Calculated properties

Task: estimate the r2SCAN on r2SCAN+rVV10 geometries result for a Cl atom (in Cl3Si; bonded to Si, and to Ti of the surface; one of 2 alike) of reacted SiCl4 (split into Cl3Si (on Si and Ti) and Cl (on Ti)) on clean C54-TiSi$_2$(001) slab (at a coverage of 0.64/nm²) (remark: the thin slab distorts; the surface is metastable, as it has a lower form; other products may be lower).
Answer: atoms-in-molecules (AIM) charge on Cl in the ground state -0.76 e, Bader charge of Cl with the core hole (hole charge included) -0.11 e and Bader electron gain ΔN of the adsorbate in response to core ionization (overestimates the transferred charge) 0.54

Q: What does CCSD(T)//PBE0-D3(BJ) give for the gas-phase reaction SiCl3Br → SiCl2Br + Cl?
A: The bond dissociation enthalpy at 298 K is 446.6 kJ mol⁻¹.

Task: estimate the transition-state theory on r2SCAN+rVV10 result for the reaction [C2H5O]* + HfCp(NMe2)3 → NMe2* + [C2H5O]Hf(C5H5)(NMe2)2 (HfCp(NMe2)3 = (cyclopentadienyl)tris(dimethylamido)hafnium) at a full inhibitor layer of ethanol (bound by EtOH → C2H5O* + ½ H2; 4.7 per nm²), less one molecule per cell, on bare Cu(111) surface (lateral cell area 1.48 nm², under 10 Pa of gas) (remark: not checked against measurements; with estimated vibrations).
Answer: E$_A$ (Arrhenius) for volatile product desorption at 250 °C 0.93 eV, log10 of the pre-exponential factor for product desorption in s⁻¹ at 250 °C 18.5 and log10 of the desorption rate constant of the gaseous product in s⁻¹ at 250 °C 9.6

Q: What does optB88-vdW//rev-vdW-DF2 give for CHOH* dissociation to COH* + H* at the (110) surface of tungsten (remark: the same calculation in rev-vdW-DF2 missed its lab check)?
A: The E$_a$ from the adsorbed reactant is 0.24 eV.

Task: estimate the r2SCAN + Landauer transport result for the (116)[1-10] symmetric tilt grain boundary in C11b MoSi$_2$ (remark: this method missed its lab check on pure metals' clean boundaries; sensitive to the cell, as the crystal has few channels; may not be converged).
Answer: area-specific resistance 3.96 fΩ m², R̄ 35.0 % and specific Landauer conductance (per unit area) 0.08827 ×10¹⁵ S/m²

Q: What does PBEsol ΔSCF on r2SCAN+rVV10 geometries give for a Si atom (bonded to O and 3 C) of intact adsorbed SiMe3(OMe) on amorphous Al$_2$O$_3$ with 7.2 OH groups/nm² (at a coverage of 0.90/nm²) (remark: its lab check passed, but had no case like this; one small patch, and a learned potential made the glass; the surface is metastable, as it has a lower form)?
A: The Si 2p3/2 binding energy (referenced to the vacuum level of the adsorbate-free surface, calibrated to one measured line) is 106.71 eV.

Q: What does LAK on r2SCAN geometries give for an In atom (neighbours O at 2.13, 2.14 and 2.15 Å; nearest metal Zn at 2.84 Å; 4.09 Å from the defect) with the most spin in its sphere at an O vacancy holding one H (charge 0; as H on metal; the missing O was bonded to 4 Zn; nearest metals Zn at 1.7 Å, Zn at 1.8 Å, Zn at 2.3 Å, Zn at 3.2 Å and Zn at 3.4 Å) in amorphous In-Zn-O with In:Zn = 1:2 (remark: not checked against measurements; a learned potential made the glass; the isotropic part lacks core polarization; this form is never the stable one in HSE06)?
A: The isotropic hyperfine constant A$_{iso}$ of ¹¹⁵In is 5873 MHz, the smallest-magnitude principal value of the ¹¹⁵In hyperfine tensor is 5773 MHz, the ¹¹⁵In hyperfine coupling tensor principal component (intermediate in magnitude) is 5783 MHz and the ¹¹⁵In hyperfine coupling tensor principal component (largest in magnitude) is 6062 MHz.

Task: estimate the LAK ΔSCF on r2SCAN geometries result for an O atom (neighbours Zn at 1.90 Å (which has 4 O), In at 2.12 Å (5 O), Zn at 2.17 Å (5 O), In at 2.18 Å (6 O)) in amorphous In-Zn-O with In:Zn = 1:3 (undefected host, quenched structure no. 3) (remark: not checked against measurements; a learned potential made the glass).
Answer: O 1s XPS binding energy shift vs. the mean over O atoms in the defect-free film 0.24 eV

Task: estimate the harmonic transition-state theory on optB88-vdW//rev-vdW-DF2 result for H$_2$_ads → 2 H_ads on Ru(0001) (C$_2$H$_5$ precoverage = 3.9 nm⁻²) (simulation cell of 1.02 nm² in the surface plane) (remark: the same calculation in rev-vdW-DF2 missed its lab check on clean surfaces' barriers; an adsorbed state may be short-lived).
Answer: log10 of the forward rate constant in s⁻¹ at 200 °C 12.0, log10 of the forward rate constant in s⁻¹ at 300 °C 12.2 and log10 of the forward rate constant in s⁻¹ at 400 °C 12.4

Q: What does DD-PBE0 on HSE06 geometries give for copper substituting for silicon in low quartz (SiO$_2$) (charge +1, spin 2, about C2 symmetry, nucleus: Cu with 4 O at 1.74 to 1.99 Å, part of the defect and with the most spin) (remark: transition-metal guests' couplings missed their lab check; a lower, rearranged state exists; much of the isotropic part may be the PAW potential's error; the orbital term is left out, and may be large)?
A: The copper-63 isotropic hyperfine parameter is -75.1 MHz.

Task: estimate the B2GP-PLYP-D3(BJ)//ωB97X-D3(BJ) result for the gas-phase dissociative ionization e⁻ + ZnEt2(AsH3) → ZnEt2 + AsH3⁺ + 2 e⁻ (remark: not checked against measurements).
Answer: thermodynamic threshold energy at 0 K 9.78 eV

Task: estimate the r2SCAN result for a Zn atom (bonded to 4 O at 1.95 to 2.02 Å) in amorphous InGaZnO4 (cooled at 270 K/ps) (defect-free, quenched sample 3) (remark: such values missed their lab check; a learned potential made the glass).
Answer: ⁶⁷Zn quadrupolar coupling constant C_Q -21.2 MHz and quadrupolar asymmetry parameter η$_Q$ 0.53

Task: estimate the PBE0-D3(BJ)//ωB97X-D3(BJ) result for the gas-phase ion-pair formation e⁻ + Pd(acac)2 → Pd(acac)⁺ + acac⁻ + e⁻ (acac: acetylacetonato) (remark: not checked against measurements).
Answer: thermodynamic threshold energy at 0 K 8.22 eV

Q: What does r2SCAN+rVV10//rev-vdW-DF2 give for CH$_2$CO* → CH$_2$* + CO* on Pt(111) (remark: not checked against measurements)?
A: The ΔE$_{rxn}$ (species adsorbed separately) is -0.57 eV.

Q: What does rev-vdW-DF2 give for the SiCl$_3$F adsorbate on the Ni/Si-terminated NiSi(111) facet (remark: this method missed its lab check)?
A: The adsorption energy, with more negative values meaning stronger binding is -0.39 eV and the energy of formation from HF(g), SiH$_4$(g), HCl(g) and H$_2$(g) is -4.03 eV.

Task: estimate the optB88-vdW//rev-vdW-DF2 result for the reaction Rh(EtCp)(CO)2* → Rh(EtCp)(CO)* + CO* on Rh(111) (remark: this method puts whole depositions too far uphill).
Answer: ΔE$_{rxn}$ (species adsorbed separately) -0.49 eV